Calculated properties

Compound, Symmetry, Case, Theory, Remark, Bulk modulus [GPa]
RhPdSr6Ba4, No. 47, -, MACE-MPA-0 (machine-learned potential), -, 15
MgNa2Cl2Br2, No. 65, -, r2SCAN meta-GGA, -, 20
CuGeAsSe, R3m, -, MACE-MPA-0 (machine-learned potential), -, 56
CsK5As2, P3m1, -, r2SCAN meta-GGA, -, 14
CrTa7, No. 139, using the V7Cr cell parameters, DFT (PBEsol), -, 553
GaZn2AuCa, No. 107, -, PET-OMat-S (machine-learned potential), -, 64
B4P2AsSb, No. 156, -, optPBE-vdW, -, 128
Co2CrB4, No. 71, -, DFT (PBEsol), -, 321
Bi3CuRh4La2, No. 115, -, MACE-MPA-0 (machine-learned potential), doubtful: it relaxed to a cell whose proportions differ from the given one's by over 8%, 93
Nb4Hf3N7, No. 12, -, MACE-MPA-0 (machine-learned potential), -, 297
Ni2ScB2C, No. 139, -, PET-OMat-S (machine-learned potential), -, 191
Bi3In5S3, No. 25, -, PET-OMAD-S (machine-learned potential), -, 24
ScSi2, Cmcm, -, DFT (PBEsol), -, 100
WV3O8, P2/m, -, PET-OMat-S (machine-learned potential), doubtful: it relaxed to a cell whose proportions differ from the given one's by over 8%, 194
AlIrF6, No. 148, -, SevenNet-0 (machine-learned potential), -, 30
ZnPdLa2As2O2, No. 115, -, MACE-MPA-0 (machine-learned potential), -, 85
SiCl3, No. 148, -, rev-vdW-DF2, -, 8
CsSbF4, No. 5, -, SevenNet-0 (machine-learned potential), -, 14
SnFeAgSe4, No. 74, -, PET-OMat-S (machine-learned potential), -, 58
CuYF6, No. 148, -, DFT (PBEsol), -, 19
Cs2SbF6, No. 225, -, SevenNet-0 (machine-learned potential), -, 12
WTaB, No. 127, -, DFT (PBEsol), -, 297
Ag2CaLi2As2, No. 166, -, PET-MAD-S 1.6 (machine-learned potential), -, 50
SnIn6Sr2, No. 164, -, DFT (PBEsol), -, 42
ScS4, P4/mcc, -, DFT (PBEsol), -, 53
SnGe3Si6, No. 119, -, GFN1-xTB (tight binding), -, 77
GaAu3Ca2, No. 166, -, DFT (PBEsol), -, 87
Rb2PdF3Cl, Amm2, -, SevenNet-0 (machine-learned potential), -, 15
SnTa5, No. 65, -, PET-MAD-S 1.6 (machine-learned potential), -, 161
Al6CuRh5, No. 65, -, DFT (PBEsol), -, 197
W5Ti4, No. 164, -, PET-OMAD-S (machine-learned potential), -, 186
WLi4O5, No. 79, -, HSE06 hybrid DFT, -, 64